When In (I4/mmm) is measured, the mean surface energy is 0.674 J/m² (high temperature, near melting point). At the r2SCAN level, a (101)-oriented surface of tetragonal indium (In) (I4/mmm) shows a surface energy of 0.3 J m⁻².
At the r2SCAN level, the (10-17) surface of NaTbO2 (R-3m) shows a surface energy of 0.9 J m⁻².
In the lab, Pt (Fm-3m) shows a mean surface energy of 2.28 J/m² (solid at melting point). At the r2SCAN level, the (210) surface of Pt (Fm-3m) shows a surface energy of 2.0 J m⁻².
At the PBEsol level, the hexagonal Ru7B3(30-31) surface (P6_3mc) shows a surface energy of 3.1 J m⁻².
At the r2SCAN level, the monoclinic Ag8Hg4Ge3VO16(001) surface (Cm) (remark: perhaps lowered by a distortion) shows a surface energy of 0.5 J m⁻².
According to r2SCAN, the (10-10) surface of Mg6GaSn2 (P-62m) has a surface energy of 0.7 J m⁻².
At the r2SCAN level, a (001)-oriented surface of orthorhombic copper metasilicate (CuSiO3) (Pmma) shows a surface energy of 0.1 J m⁻².
According to r2SCAN+rVV10, the monoclinic BiBaSb(011) surface (P2_1/m) has a surface energy of 0.6 J m⁻².